Calculated properties

1. orthorhombic CuN₄S₄Cl₂ [Pnma, No. 62]: r2SCAN+rVV10 distance to the next valence band of its spin 0.00 eV
2. RaMnO3 [P63/mmc]: r2SCAN+U distance to the next valence band of its spin 0.00 eV
3. Cu3Zn3(AsO4)4 [P21/c]: r²SCAN distance to the next valence band of its spin 0.00 eV
4. trigonal CoSb₂O₆ [P3̄1m, No. 162]: r2SCAN+U distance to the next valence band of its spin 0.00 eV